Calculated properties

Zr₄BN₃ (space group Pm-3m), P = 6 GPa by r²SCAN+SOC => electronic density of states near the Fermi level (within about 0.2 eV) 0.294 states/eV per atom
Ni3Au2AgSb2 (space group Amm2) by OFR2 => electronic density of states near the Fermi level (within about 0.2 eV) 0.515 states/eV per atom
Y₂Sb₂Te₃ (space group R-3m) by hybrid DFT (HSE06) => electronic density of states near the Fermi level (within about 0.2 eV) 0.821 states/eV per atom
lanthanum molybdenum carbide La₂Mo₂C₃ (space group C2/m) by SCAN => electronic density of states near the Fermi level (within about 0.2 eV) 0.376 states/eV per atom
GaSc₂B₂P₄N (space group Imm2), same cell size and shape as GaAl₂B₂P₄N by DFT (PBEsol) => electronic density of states near the Fermi level (within about 0.2 eV) 0.230 states/eV per atom
V₂CSb (space group P6₃/mmc), (0001) plane strained biaxially by +3% by hybrid DFT (HSE06) => electronic density of states near the Fermi level (within about 0.2 eV) 0.568 states/eV per atom, strain energy per atom 24.78 meV per atom, average in-plane stress (tensile positive) 9.194 GPa
Hf-Ti-Mo compound Hf₄TiMo (space group Amm2) by DFT (r2SCAN) => electronic density of states near the Fermi level (within about 0.2 eV) 1.050 states/eV per atom
Ba-Cd-Al compound BaCd₂Al (space group Cmcm) by DFT (LDA) => electronic density of states near the Fermi level (within about 0.2 eV) 0.597 states/eV per atom
molybdenum chromium carbide MoCr₂C (space group Cmcm) by SG4 => electronic density of states near the Fermi level (within about 0.2 eV) 0.718 states/eV per atom
ScTaS4 (space group P2/m), +2.4% biaxial strain in the (100) plane by DFT (LDA) => electronic density of states near the Fermi level (within about 0.2 eV) 0.111 states/eV per atom, strain energy per atom 11.28 meV per atom, average in-plane stress (tensile positive) 3.799 GPa
CaMg2Ir (space group Cmcm), -0.5% biaxial strain in the (001) plane by DFT (r2SCAN) => electronic density of states near the Fermi level (within about 0.2 eV) 0.384 states/eV per atom, strain energy per atom 0.350 meV per atom, average in-plane stress (tensile positive) -0.480 GPa
tungsten phosphide WP₂ (space group Cmc2₁), applied [001]–[100] shear of +6.75% by hybrid DFT (HSE06) => electronic density of states near the Fermi level (within about 0.2 eV) 0.119 states/eV per atom
Ta-Co-Al compound TaCo₂Al₅ (space group I4/mmm), P = 6 GPa by HISS+SOC => electronic density of states near the Fermi level (within about 0.2 eV) 0.094 states/eV per atom
LuZnGe (space group P63/mmc) by OFR2 (remark: doubtful: it relaxed to a cell whose proportions differ from the given one's by over 8%) => electronic density of states near the Fermi level (within about 0.2 eV) 0.443 states/eV per atom
In₅N₃P₂ (space group R3m) by BEEF-vdW => electronic density of states near the Fermi level (within about 0.2 eV) 0.076 states/eV per atom
silver copper chromium telluride Ag₂Cu₂CrTe₄ (space group C2/m), same cell size and shape as Na₂Cu₂CrTe₄ by DFT (r2SCAN) => electronic density of states near the Fermi level (within about 0.2 eV) 0.304 states/eV per atom, spin polarization near the Fermi level 11.18 %, maximum site-projected spin moment 3.410 Bohr magnetons
Ca2Rh3Zn (space group R-3m) by MS0 => electronic density of states near the Fermi level (within about 0.2 eV) 0.772 states/eV per atom
Mn-Fe-Hg-Al compound Mn₃FeHg₂Al₂ (space group Fmmm) by WC => electronic density of states near the Fermi level (within about 0.2 eV) 0.556 states/eV per atom, spin polarization near the Fermi level -31.61 %, maximum site-projected spin moment 2.907 Bohr magnetons
Cu-Ag compound Cu₇Ag (space group P-6m2), (10-10) plane strained biaxially by +1.5% by TPSS => electronic density of states near the Fermi level (within about 0.2 eV) 0.340 states/eV per atom
lanthanum aluminum oxide La₄Al₂O (space group I4/mmm), same cell size and shape as La₄Ga₂O by DFT (r2SCAN) => electronic density of states near the Fermi level (within about 0.2 eV) 0.716 states/eV per atom
V2Au (space group C2/m), +1% biaxial strain in the (100) plane by HISS => electronic density of states near the Fermi level (within about 0.2 eV) 0.500 states/eV per atom, strain energy per atom 2.348 meV per atom, average in-plane stress (tensile positive) 2.722 GPa
Sr-Mg-Ni-Sn compound SrMgNi₄Sn₂ (space group R-3m) by WC => electronic density of states near the Fermi level (within about 0.2 eV) 0.622 states/eV per atom
Mg-Li-Cu compound Mg₃LiCu₂ (space group P4/mmm) by DFT (r2SCAN) => electronic density of states near the Fermi level (within about 0.2 eV) 0.329 states/eV per atom
Nb-Zn-Bi compound Nb₆ZnBi₂ (space group P-62m), same cell size and shape as Zr₆ZnBi₂ by r²SCAN+SOC => electronic density of states near the Fermi level (within about 0.2 eV) 0.737 states/eV per atom